Computed values

Within HSE06 (partly with r2SCAN force constants) + T-matrix and Boltzmann transport, a calcium atom occupying a carbon lattice site in 4H-SiC (4H polytype, hexagonal (h) C site, charge +3, 1 unpaired electron, Ca relaxed off the site, no free-carrier scattering, 1e20 defects/cm³, averaged over directions) (remark: the same calculation in r2SCAN missed its lab check on dopants that give free carriers; the defect's scattering is probably a little low; leaves out scattering by the defect's spin or reorientation; may not be converged in the phonon mesh; rough, as its electronic state depends on the k-points) is found to have a phonon thermal conductivity at 200 K of 177 W/mK, a phonon thermal conductivity at 400 K of 100 W/mK and a phonon thermal conductivity at 600 K of 75.9 W/mK.
Within HSE06 (partly with r2SCAN force constants) + T-matrix and Boltzmann transport, Cd on In's site in bixbyite In2O3 [Ia-3] (C2-symmetric In site, charge -1, no free-carrier scattering, 1e20 defects/cm³) (remark: the same calculation in r2SCAN missed its lab check on dopants that give free carriers; the defect's scattering is probably a little low) is found to have a phonon thermal conductivity at 200 K of 20.7 W/mK, a phonon thermal conductivity at 400 K of 9.01 W/mK and a phonon thermal conductivity at 600 K of 6.07 W/mK.
Within HSE06 (partly with r2SCAN force constants) + T-matrix and Boltzmann transport, an antimony atom occupying a selenium lattice site in zinc blende ZnSe [F$\bar{4}$3m] (charge -1, no free-carrier scattering, 1e20 defects/cm³) (remark: the same calculation in r2SCAN missed its lab check on dopants that give free carriers; the defect's scattering is probably a little low; the change in the bonds probably reaches beyond the atoms calculated) is found to have a phonon thermal conductivity at 200 K of 22.5 W/mK, a phonon thermal conductivity at 400 K of 11.1 W/mK and a phonon thermal conductivity at 600 K of 7.03 W/mK.
Magnesium in an interstitial position in rutile SnO$_2$ (charge +2, no free-carrier scattering, 1e20 defects/cm³, averaged over directions) was studied in HSE06 (partly with r2SCAN force constants) + T-matrix and Boltzmann transport (remark: the same calculation in r2SCAN missed its lab check on dopants that give free carriers; the defect's scattering is probably a little low), where its phonon thermal conductivity at 200 K equals 47.7 W/mK, its phonon thermal conductivity at 400 K equals 25.1 W/mK and its phonon thermal conductivity at 600 K equals 17.2 W/mK.